Computed values

monoclinic CoNiSi₂(001) surface (space group P2₁), 4.5 Å thick layer by DFT (r2SCAN) → N(E) within ~0.2 eV of EF 0.506 states/eV per atom
NaTl-type LiZn(111) surface (space group Fd-3m), 17.8 Å thick layer by WC (remark: doubtful: the k-mesh, or the interpolation on it, may be too coarse) → N(E) within ~0.2 eV of EF 0.353 states/eV per atom
PtAgCu3 (space group R3m) by DFT (r2SCAN) → N(E) within ~0.2 eV of EF 0.326 states/eV per atom
orthorhombic PtPdGeSi(100) surface (space group Pmn2₁), 5.4 Å thick layer by optB88-vdW → N(E) within ~0.2 eV of EF 0.490 states/eV per atom